DFT results

- Mn2O5Sr2 [Pbam]: hybrid DFT (HSE06) computed smallest valence-to-conduction band separation at the same k-point 3.15 eV
- CCo3Ta3 [Fd-3m], (100)-oriented surface: DFT (r2SCAN) specific surface energy 3.04 J/m2
- Mg15S8Se16SnZn8 [P1]: r2SCANh computed band gap E_g 2.29 eV
- Bi2OSr3 [Pbam]: DFT (r2SCAN) crystallographic density D_x 6.21 g/cc, energy above the convex hull of competing phases 68 meV per atom, crystal binding energy relative to isolated atoms 3.74 eV per atom, total DOS at the Fermi energy 0.06 per eV per atom
- Na2CdSnS4 [I-4]: hybrid DFT (HSE06) computed smallest valence-to-conduction band separation at the same k-point 2.97 eV
- Ga3O2Sc9 [P-3m1], (10-11)-oriented surface: DFT (r2SCAN) r2SCAN energy change on adsorption of H2 without dissociation -0.40 eV
- AgCuGa2Te2Se2 [C2]: r2SCAN+rVV10 enthalpy of formation -0.40 eV per atom
- SSc2Si [R-3m], (10-14)-oriented surface: RPBE adsorption energy of atomic hydrogen at the GGA-RPBE level -0.12 eV, adsorption energy of atomic oxygen at the GGA-RPBE level -1.24 eV, RPBE adsorption energy difference E_ads(H) − E_ads(O) 1.12 eV
- BiO2Zr2 [I4/mmm], (102)-oriented surface: DFT (r2SCAN) specific surface energy 1.05 J/m2
- Cu2Sn [P63/mmc]: DFT (r2SCAN) crystallographic density D_x 8.70 g/cc, energy above the convex hull of competing phases 217 meV per atom, crystal binding energy relative to isolated atoms 3.47 eV per atom, total DOS at the Fermi energy 0.28 per eV per atom
- Sr7CrSn8F48 [I4/mmm]: r2SCAN0 computed band gap E_g 4.78 eV
- trigonal yttrium oxide sulfide: DFT (r2SCAN) incompressibility 127 GPa
- Mg4Mn5O18Te3 [P-1], (10-2)-oriented surface: r2SCAN+U specific surface energy 1.14 J/m2
- Al2Ge2Y [P-3m1], (10-12)-oriented surface: DFT (r2SCAN) (remark: on (10−12), C next to Y, H to Ge and Y) activation barrier E_a for CH4(ads) dissociation calculated with the r2SCAN functional 1.43 eV, dissociative adsorption barrier of gas-phase CH4 (r2SCAN) 1.214 eV, energy of the CH4 dissociation transition state with the r2SCAN functional 1.21 eV
- KNbNd2O6 [C2/m]: the study of doping limits (r2SCAN, against HSE06's band edges) n-type doping limit below the conduction band minimum 0.36 eV, p-type dopability limit above the valence band edge 1.36 eV
- GeHfMo [Pnma]: DFT (r2SCAN) incompressibility 188 GPa